[transition-state theory on HSE06-D3(BJ)//r2SCAN+rVV10] α-cristobalite SiO2(101) with 4.9 single silanols per nm², reaction Ga-O-H* + AlMe3 → Ga-O-AlMe2* + CH4 (next cycle's ligand exchange; following O-H* + GaMe3 → O-GaMe2* + CH4 and then O-GaMe2* + H2O → O-GaMe(OH)* + CH4 and then O-GaMe(OH)* + H2O → O-Ga(OH)2* + CH4; the grafted Ga is bonded to one O and one OH of the surface), 1.63 nm² cell (remark: r2SCAN+rVV10 missed its lab check on barriers; the starting surface has a lower form): base-10 logarithm of the forward reaction rate (s⁻¹ per vacant site) for the gaseous reactant at 1 Torr and 400 °C = 4.3, base-10 logarithm of the forward reaction rate constant (s⁻¹) from the adsorbed complex at 100 °C = 3.6, base-10 logarithm of the forward reaction rate constant (s⁻¹) from the adsorbed complex at 200 °C = 5.6, base-10 logarithm of the forward reaction rate constant (s⁻¹) from the adsorbed complex at 300 °C = 6.9, base-10 logarithm of the forward reaction rate constant (s⁻¹) from the adsorbed complex at 400 °C = 7.8
[transition-state theory on HSE06-D3(BJ)//r2SCAN+rVV10] H-terminated Si(100)-(2×1) (one H per dimer atom), etch step (*Si)2(*SiH)Si• + CH3Cl(g) → (*Si)2(*SiH)SiCl + CH3(g) (the dangling bond taking Cl from CH3Cl), cell area 1.18 nm² (remark: this method missed its lab check on barriers; semilocal DFT tends to lower or remove radicals' barriers): base-10 logarithm of the reaction rate in s⁻¹ per unoccupied site, starting from the gaseous reactant at 1 Torr and 25 °C = 0.2, base-10 logarithm of the reaction rate in s⁻¹ per unoccupied site, starting from the gaseous reactant at 1 Torr and 250 °C = 1.8, base-10 logarithm of the reaction rate in s⁻¹ per unoccupied site, starting from the gaseous reactant at 1 Torr and 600 °C = 2.8, log10 k (k in s⁻¹, reaction from the adsorbed state, 25 °C) = 5.4, log10 k (k in s⁻¹, reaction from the adsorbed state, 250 °C) = 8.5, log10 k (k in s⁻¹, reaction from the adsorbed state, 600 °C) = 10.2
[transition-state theory on rev-vdW-DF2//r2SCAN+rVV10] β-Si3N4(0001) with 6.0 F and 6.0 NH per nm², ligand transfer F* + SiCl3(CH3) → Cl* + SiFCl2(CH3), which hands Cl to a top Si atom (originally bonded to 3 N and 1 F), 1.50 nm² cell (remark: r2SCAN+rVV10 missed its lab check on barriers): log10 of the rate per vacant site in s⁻¹ for barrier crossing from the gas phase, 1 Torr and 150 °C = -23.3, log10 of the rate per vacant site in s⁻¹ for barrier crossing from the gas phase, 1 Torr and 250 °C = -18.8, log10 of the rate per vacant site in s⁻¹ for barrier crossing from the gas phase, 1 Torr and 350 °C = -15.7, log10 of the surface reaction rate constant in s⁻¹ at 150 °C, from the adsorbed state = -15.4, log10 of the surface reaction rate constant in s⁻¹ at 250 °C, from the adsorbed state = -10.3, log10 of the surface reaction rate constant in s⁻¹ at 350 °C, from the adsorbed state = -6.8
[transition-state theory on RPBE//r2SCAN+rVV10] hydrogen-terminated germanium (110) with one Ge-H bond per top-layer atom, etch step (*Ge)(*GeH)2GeH + CF2(g) → (*Ge)(*GeH)GeH-CF2-*GeH (CF2 inserting into the Ge-Ge chain bond), cell area 1.36 nm² (remark: r2SCAN+rVV10 missed its lab check on barriers; a barrierless path may exist): base-10 logarithm of the reaction rate in s⁻¹ per unoccupied site, starting from the gaseous reactant at 1 Torr and 25 °C = -14.3, base-10 logarithm of the reaction rate in s⁻¹ per unoccupied site, starting from the gaseous reactant at 1 Torr and 250 °C = -7.5, base-10 logarithm of the reaction rate in s⁻¹ per unoccupied site, starting from the gaseous reactant at 1 Torr and 600 °C = -3.8